crystal, space group, case, theory, result
NaGeSbTe3, P3m1, -, r²SCAN, volume 30.2 Å³ per atom
TaNb2Au, Cmmm, -, G0W0@r²SCAN, G0W0 electron lifetime at 2 eV 7.8 fs; electron inelastic mean free path λ at 2 eV in the G0W0 approximation 4.8 nm; electron inelastic mean free path λ at 5 eV in the G0W0 approximation 0.8 nm; G0W0 hole lifetime at 2 eV 4.0 fs; hot-hole inelastic mean free path λh at 2 eV from one-shot GW 1.5 nm
InTe, P63/mmc, "temperature: 600, bands: hse06, doping: 19", "Boltzmann transport at a constant relaxation time (r²SCAN's bands fitted to HSE06's, with spin-orbit coupling)", "S (p = 10¹⁹ cm⁻³, T = 600 K, constant τ) 261 μV K⁻¹; hole conductivity effective mass at 600 K and a carrier concentration of 10¹⁹ cm⁻³ 0.28 m_0; p-type complexity factor Nv*K* at 600 K and p = 10¹⁹ cm⁻³ 1.6; p-type PF_max (600 K, τ = 10 fs) 9.2 μW/(cm K²); peak thermoelectric power factor (PF) for holes along the most favourable axis at 600 K with a constant relaxation time of 10 fs 18.6 μW/(cm K²); p-type power factor anisotropy at 600 K (best-axis peak over worst-axis value at the same doping) 4.2"
CeOBr2, P63/mmc, -, r²SCAN's bands fitted to HSE06's (with spin-orbit coupling), "HSE06 band gap of the underlying bands, including spin–orbit coupling 1.76 eV"
TlAlSiO4, P21/c, -, r²SCAN, optical dielectric constant calculated with r2SCAN 3.13
ZrTaB4, P6/mmm, -, r²SCAN, shear modulus 229 GPa; E-modulus 539 GPa
As2TeSe2, C2/m, -, r²SCAN's bands fitted to HSE06's (with spin-orbit coupling), "HSE06 band gap of the underlying bands, including spin–orbit coupling 0.91 eV"
murdochite-type Ni6MnO8, -, -, "HSE06, on the structure from r²SCAN+U, of the electrons alone, at long wavelengths", refractive index anisotropy (Δn) 0.000; refractive index n 2.237